Computed values

| Compound | System | Theory | Remark | Forward barrier from the adsorbed state [eV] | Energy of the transition state with respect to the infinitely separated reactants [eV] | Backward barrier from the surface-bound products [eV] |
|---|---|---|---|---|---|---|
| α-cristobalite SiO2(101) with 4.9 single silanols per nm² | etch step (*O)3SiF + HF(g) + H2O(g) → (*O)2SiF2 + *OH + H2O(g) (HF breaking the Si-O back bond, with H2O as the proton's relay; biaxially strained by +2%), 1.70 nm² cell | rev-vdW-DF2//r2SCAN+rVV10 | r2SCAN+rVV10 missed its lab check on barriers; a higher saddle may lie on the way; a lower path may exist | 1.16 | -0.09 | 0.45 |